Simulation summary

Cd₃MgS₂Te₂ (Pmm2), +1.6% biaxial strain in the (100) plane
functional: DFT (r2SCAN)
remark: doubtful
hole effective mass (harmonic mean over directions): 0.352 mₑ

Cs3KAg2P2 (Pm)
functional: DFT (r2SCAN)
hole effective mass (harmonic mean over directions): 1.731 mₑ
arithmetic mean of the Voigt and Reuss shear moduli: 7.67 GPa
Hill-averaged Young's modulus: 20.43 GPa
ν_H: 0.332
polycrystalline longitudinal elastic wave velocity v_l: 2.625 km s⁻¹

K₂GeI₆ (I4/m)
functional: DFT (PBEsol)
remark: doubtful
hole effective mass (harmonic mean over directions): 0.639 mₑ

Ba2GaSbO6 (Fm-3m)
functional: DFT (r2SCAN)
remark: doubtful
hole effective mass (harmonic mean over directions): 1.036 mₑ

BaSrScSbO6 (R3)
functional: LAK
remark: doubtful
hole effective mass (harmonic mean over directions): 1.433 mₑ

Mg₃CrN₄ (C2/m)
functional: HLE16
remark: doubtful
hole effective mass (harmonic mean over directions): 1.497 mₑ

BSe (R-3m), at 4 GPa
functional: DFT-LDA
hole effective mass (harmonic mean over directions): 0.468 mₑ

Hf₄ZrSe₁₀, nanosheet, +0.75% biaxial strain in its plane
functional: DFT (r2SCAN)
hole effective mass (harmonic mean over directions): 0.203 mₑ
strain energy E_s: 1.272 meV/atom
avg. in-plane σ_2D (tension > 0): 0.648 N/m

LuScCu2O2Se2 (P4mm)
functional: DFT (r2SCAN)
remark: doubtful
hole effective mass (harmonic mean over directions): 0.603 mₑ

SnBr₂ (Pnma), +1.5% uniaxial strain along [001]
functional: rev-vdW-DF2
remark: doubtful
hole effective mass (harmonic mean over directions): 1.791 mₑ

Si₂H₂Cl₄ (P2₁/c)
functional: r2SCAN+D3(BJ)
remark: doubtful
hole effective mass (harmonic mean over directions): 5.833 mₑ

C₂₆H₁₆O₂ (P2₁/c), +2% biaxial strain in the (010) plane
functional: r2SCAN+D3(BJ)-ATM
hole effective mass (harmonic mean over directions): 2.175 mₑ
strain energy E_s: 0.363 meV/atom
average in-plane stress (tensile positive): 0.312 GPa

C₆H₈B₂O₄ (P1̄), -1.2% biaxial strain in the (010) plane
functional: rVV10
remark: doubtful
hole effective mass (harmonic mean over directions): 1.645 mₑ

phenanthrene (C₁₄H₁₀), at 3 GPa
functional: PBEsol+D3(BJ)
hole effective mass (harmonic mean over directions): 1.711 mₑ

Hf₂SiGeO₈ (I4̄m2)
functional: SCAN+rVV10
hole effective mass (harmonic mean over directions): 2.545 mₑ
median energy of optical excitations: 10.22 eV

Na₆AsPS₈ (Pm), +1% uniaxial strain along [001]
functional: DFT (r2SCAN)
remark: doubtful
hole effective mass (harmonic mean over directions): 5.054 mₑ